Calculated properties

Calculations on PbCrTcO6 [P312] with r²SCAN yield a mean electron mass of 3.30 electron masses.
Calculations on IrCs2F7 [C2/c] with r²SCAN yield an energy of formation of -2.28 eV per atom.
Calculations on AlI2Cl [Cm] with HSE06 yield a calculated band gap of 3.41 eV.
Calculations on Ni4PtSe8 [C2/m] with r²SCAN yield a nearest neighbours (Ni–Se) of 2.34 Å and a nearest neighbours (Pt–Se) of 2.56 Å.
Calculations on GaMgCa [P-62m] with r²SCAN yield a mean Bader charge (Ca) of 1.32 e, a mean Bader charge (Mg) of 1.24 e and a mean Bader charge (Ga) of -2.56 e.
With r2SCAN+rVV10, we obtain for C3H8NO6PZn [P21/c] an electrons per atom (filled shells, C 2p) of 2.6, a band centre from the valence band top (filled shells, C 2p) of -4.31 eV, an electrons per atom (filled shells, P 3p) of 1.1, a band centre from the valence band top (filled shells, P 3p) of -5.27 eV, an electrons per atom (filled shells, O 2p) of 5.0 and a band centre from the valence band top (filled shells, O 2p) of -2.89 eV.
With r²SCAN, we obtain for La2Ca3N4 [C2/m] a hydrostatic bulk modulus of 47.8 GPa.
Calculations on RbGe2SiP3 [Pmc21] with r2SCAN+rVV10 yield an electrons per atom (filled shells, Rb 4p) of 6.0, a band centre from the valence band top (filled shells, Rb 4p) of -11.58 eV, an electrons per atom (filled shells, Ge 4s) of 1.4, a band centre from the valence band top (filled shells, Ge 4s) of -8.17 eV, an electrons per atom (filled shells, Ge 4p) of 2.5 and an electrons per atom (filled shells, Si 3p) of 2.5.
Calculations on Sc2Pt2Sn [C2/c] with r²SCAN yield a resistivity times mean free path along worst axis of 38.3 ×10⁻¹⁶ Ω m².
Calculations on Mo2TbNa3O6 [C2/m] with r2SCAN+U yield an elastic constant (C44) of 47.8 GPa, an elastic constant (C55) of 49.4 GPa, an elastic constant (C66) of 68.9 GPa, an elastic constant (C15) of -7.4 GPa, an elastic constant (C25) of 3.8 GPa and an elastic constant (C35) of -1.4 GPa.
Calculations on UBiCaO2 [I4mm] with r²SCAN yield a spin polarisation of current of -41 %.
Calculations on Ga2PdCa8 [C2/m] with r²SCAN yield a mean Bader basin volume (Ca) of 18.9 Å³, a mean Bader basin volume (Pd) of 64.1 Å³ and a mean Bader basin volume (Ga) of 58.5 Å³.
Calculations on SnBa4P [P4/mmm] with r²SCAN yield an absorption of a small sphere in water (400 to 700 nm) of 13 μm²/μm³ and an absorption of a small sphere in water (700 to 1350 nm) of 4.4 μm²/μm³.
With r²SCAN, we obtain for Al12Pt6Sr [R-3m] a unscreened plasma energy of free electrons of 1.69 eV, a least unscreened plasma energy over polarisations of 1.57 eV, a lowest plasmon of 17.10 eV, a sunlight absorbed by an opaque piece of 45 %, a daylight through a 10 nm film of 18 % and a width of hyperbolic range of 0.00 eV.
With r²SCAN, we obtain for Co17YLa [R3m] an electrons per atom (filled shells, La 5d) of 2.7, a band centre from the Fermi level (filled shells, La 5d) of -2.92 eV, an electrons per atom (filled shells, La 4f) of 0.2, a band centre from the Fermi level (filled shells, La 4f) of -1.99 eV, an electrons per atom (filled shells, Y 4d) of 2.3 and a band centre from the Fermi level (filled shells, Y 4d) of -2.73 eV.
With r2SCAN+rVV10 shifted to the HSE06 gap, we obtain for C10H7N3O5Zn [Cc] an onset of direct absorption at 1 per μm of 4.68 eV, a calculated onset above band gap of 0.03 eV, an onset of direct absorption at 10 per μm of 4.72 eV, a direct absorption at 589 nm of 0.00 per μm and an efficiency of an ideal solar cell 0.5 μm thick by direct absorption of 0.0 %.
Calculations on Ga3Zn2 [C2/m] with r²SCAN yield a plasma frequency of 10.36 eV, a rms Fermi velocity of 14.4 ×10⁵ m/s, a resistivity times mean free path of 7.09 ×10⁻¹⁶ Ω m², a lowest plasma frequency of 9.60 eV, a highest plasma frequency of 11.33 eV and a resistivity times mean free path along best axis of 6.15 ×10⁻¹⁶ Ω m².
With r2SCAN+rVV10, we obtain for SmPmTl2Se4 [P2/m] a nearest neighbours (Sm–Se) of 2.93 Å, a nearest neighbours (Pm–Se) of 2.94 Å and a nearest neighbours (Tl–Se) of 3.29 Å.
Calculations on V3Co4B7 [Cmcm] with r²SCAN yield a states at the Fermi level per eV per atom of its element (V 3d) of 1.05, a states at the Fermi level per eV per atom of its element (Co 3d) of 0.92 and a states at the Fermi level per eV per atom of its element (B 2p) of 0.10.
Calculations on CsTlSnS3 [P-1] with r2SCAN+rVV10 yield a nearest neighbours (Sn–S) of 2.34 Å, a nearest neighbours (Tl–S) of 3.00 Å and a nearest neighbours (Cs–S) of 3.47 Å.
With r2SCAN+U shifted to the HSE06 gap, we obtain for TaCr2LiO6 [R3] a refractive index at 589 nm (across c) of 2.19 and a refractive index at 589 nm (along c) of 2.15.
Calculations on Sr2Mn2CuAs2O2 [I-4m2] with r²SCAN yield a log moment slope with log volume of 0.25 and a hydrostatic bulk modulus of 75.1 GPa.
Calculations on C6H18Cl2MnN18O4 [P3] with r2SCAN+rVV10 yield a nearest neighbours (N–H) of 1.02 Å, a nearest neighbours (C–H) of 1.08 Å, a nearest neighbours (C–N) of 1.30 Å, a nearest neighbours (O–Cl) of 1.45 Å, a nearest neighbours (Mn–N) of 2.14 Å and a nearest neighbours (H–Cl) of 2.27 Å.
Calculations on C10H14MnN4O8 [P-1] with r2SCAN+rVV10 shifted to the HSE06 gap yield a refractive index at long wavelengths of 1.69, an electronic permittivity of 2.84, a refractive index at 589 nm of 1.72, a birefringence at long wavelengths of 0.333, a birefringence at 589 nm of 0.361 and an onset of direct absorption at 1 per μm of 2.73 eV.
Calculations on LaNiIr2 [R-3m] with r²SCAN yield a bulk modulus of 185 GPa.
Experiment gives Zr0.5Ti0.5O2 (Pbcn) a refractive index of 2.2 (film, at 500 nm). Calculations on ordered Zr0.5Ti0.5O2 [P21212] with r2SCAN shifted to the HSE06 gap yield a refractive index at 589 nm (along a) of 2.36, a refractive index at 589 nm (along b) of 2.33 and a refractive index at 589 nm (along c) of 2.24.
Calculations on RuBiO4 [C2/c] with r²SCAN yield a distance to the next valence band of its spin of 0.51 eV.
With r²SCAN, we obtain for SnGa4Au3Ca2 [P-4m2] an energy of formation of -0.55 eV per atom.
With r²SCAN, we obtain for AgLa2Si3 [Fmmm] a mean Bader charge (La) of 1.47 e, a mean Bader charge (Ag) of -0.81 e and a mean Bader charge (Si) of -0.71 e.
Calculations on TiPuBr6 [C2/m] with r2SCAN+U+rVV10 yield an electron mass within layers of 3.0 m_e, an electron density of states mass of 2.8 m_e, an effective density of conduction states at 300 K of 1.2e+20 per cm³, a distance to the next conduction band of its spin of 0.07 eV, a distance to the conduction bottom of the other spin of 0.84 eV and a hole density of states mass of 16 m_e.
With r2SCAN+rVV10, we obtain for AgNTe2 [Cmmm] a permittivity at 633 nm (ε1) of -4.8 and a permittivity at 633 nm (ε2) of 3.3.
With r²SCAN, we obtain for MoZnCa2O6 [P21/c] an elastic constant (C44) of 94.8 GPa, an elastic constant (C55) of 77.0 GPa, an elastic constant (C66) of 51.3 GPa, an elastic constant (C15) of 5.1 GPa, an elastic constant (C25) of -1.4 GPa and an elastic constant (C35) of 5.5 GPa.